First-principles data

BF3 adsorbed on hydroxylated hexagonal La2O3(0001), with 10.0 OH per nm², coverage 0.83 per nm², intact by r2SCAN+rVV10 (remark: one of several forms of this termination; the surface is metastable, as it has a lower form) → shortest F_ads–La_surf bond distance 2.71 angstrom, shortest B_ads–O_surf bond distance 1.46 angstrom, shortest hydrogen bond donated by surface O-H groups, H···F distance 1.92 angstrom, largest change in B-F bond length on adsorption 0.141 angstrom